Computed values

Calculations on Sr8BiSb5 [#82] with r2SCAN+rVV10 yield an average Bader charge of Sr of 1.37 e, an average Bader charge of Bi of -1.71 e and an average Bader charge of Sb of -1.85 e.
With r2SCAN meta-GGA, we obtain for LaPd8Ga4 [#139] a ΔE_f of -0.7 eV atom⁻¹.
With r2SCAN meta-GGA, we obtain for NaBr2F8 [#97] a magnetization of 0.067 T and a spin polarization at the Fermi level of -100 %.
With r2SCAN+rVV10, we obtain for C4H14Br4N2Pd [#14] an effective mass m_n* for electrons 9° away from the c axis of 0.88 m0, a conduction-band effective mass along b of 0.94 m0 and a conduction-band effective mass 9° off the bc-plane normal of 2.0 m0.
With r2SCAN+SOC, we obtain for PaHTeSe [R3m] a hole-band spin splitting of 210 meV and a CB spin splitting of 94 meV.
Calculations on Ba2Au4InAl3 [#115] with r2SCAN meta-GGA yield a reflectance (λ = 450 nm) of 62 %, a reflectance (λ = 550 nm) of 71 %, a reflectance (λ = 633 nm) of 69 % and a reflectance (λ = 650 nm) of 68 %.
With r2SCAN+rVV10, we obtain for Na2ZnGeSe4 [#82] an electron effective mass of 0.29 m0.
With r2SCAN meta-GGA, we obtain for Hf2ZrPtAu2Al3 [#38] a NN Au–Al separation of 2.60 angstrom, a NN Pt–Al separation of 2.61 angstrom, a NN Hf–Pt separation of 2.77 angstrom and a NN Zr–Pt separation of 2.82 angstrom.
Calculations on CsErNb6Br18 [#163] with r2SCAN+rVV10 (remark: 4f levels left out) yield a first-order pressure coefficient of the electronic gap of -35.7 meV/GPa, a computed band gap volume deformation potential of 0.92 eV, a computed logarithmic volume derivative of the minimum direct bandgap of 0.96 eV and a bulk modulus B of 25.8 GPa.
Calculations on P2I2O9 [Cc] with r2SCAN meta-GGA yield a volume of 15 Å³/atom.
Calculations on RbCeRhS3 [#11] with r2SCAN+rVV10 yield a volume of 27 Å³/atom.
Calculations on ScCoAl [P-62m] with r2SCAN meta-GGA yield a ħω_p (intraband, unscreened) of 2.41 eV, a minimum unscreened ħω_p over polarizations of 2.00 eV, a lowest plasmon energy of 15.16 eV, a solar-weighted absorptance of an optically thick sample of 40 %, a daylight transmission at 10 nm thickness of 18 % and a hyperbolic bandwidth of 0.00 eV.
Calculations on Zr3TiSb2P2 [#156] with r2SCAN meta-GGA yield a volume of 20 Å³/atom.
Calculations on MgNi3Sn2 [#191] with r2SCAN meta-GGA yield a reflectance (λ = 450 nm) of 41 %, a reflectance (λ = 550 nm) of 49 %, a reflectance (λ = 633 nm) of 53 % and a reflectance (λ = 650 nm) of 54 %.
Calculations on Mg8SnBi2 [#12] with r2SCAN meta-GGA yield an average Bader charge of Mg of 1.02 e, an average Bader charge of Sn of -3.17 e and an average Bader charge of Bi of -2.48 e.
With r2SCAN meta-GGA, we obtain for LaPdAs [#187] an imaginary part of the dielectric constant due to interband transitions at 3 eV of 13 and an imaginary part of the dielectric constant due to interband transitions at 5 eV of 10.
Calculations on KErTe4 [P4/nbm] with r2SCAN+rVV10 yield a m_e* in the ab plane of 0.42 m0 and an electron effective mass along the c axis of 7.0 m0.
Calculations on Cs2KNpF6 [#166] with r2SCAN+U yield a magnitude of the K quadrupole coupling constant of 0.568 MHz, a highest pure quadrupole resonance frequency of potassium of 0.284 MHz, a zz component of the F electric-field-gradient tensor in its principal axis system of -0.146 ×10²¹ V/m² and a F-site field-gradient asymmetry parameter of 0.87.
With r2SCAN meta-GGA, we obtain for MoCr3Ga2C2 [#156] a gallium 4p occupation number per atom of 2.2, an occupied Ga 4p band centre relative to E_F of -3.43 eV, a carbon 2p occupation number per atom of 3.3 and an occupied C 2p band centre relative to E_F of -4.79 eV.
Calculations on Tl3OsBr2Cl6 [C2/m] with r2SCAN+rVV10 yield a spacing between the uppermost valence band and the next one of like spin of 0.06 eV.
Calculations on Ti2InSb3 [P-4m2] with r2SCAN meta-GGA yield an average Bader charge of Ti of 1.24 e, an average Bader charge of In of -0.05 e and an average Bader charge of Sb of -0.81 e.
Calculations on MgHf6Rh5 [Immm] with r2SCAN meta-GGA yield a ρλ product along the least favorable axis of 29.2 ×10⁻¹⁶ Ω m².
With r2SCAN+rVV10, we obtain for CuAsS [#166] a magnitude of the As quadrupole coupling constant of 29.1 MHz, a highest pure quadrupole resonance frequency of arsenic of 14.5 MHz, a zz component of the S electric-field-gradient tensor in its principal axis system of 0.69 ×10²¹ V/m², a S-site field-gradient asymmetry parameter of 0.03, a magnitude of the S quadrupole coupling constant of 1.16 MHz and a highest pure quadrupole resonance frequency of sulfur of 0.578 MHz.
With r2SCAN meta-GGA, we obtain for Ba2Pt4Ga3Bi [#115] a magnitude of the Bi quadrupole coupling constant of 282 MHz and a highest pure quadrupole resonance frequency of bismuth of 47.0 MHz.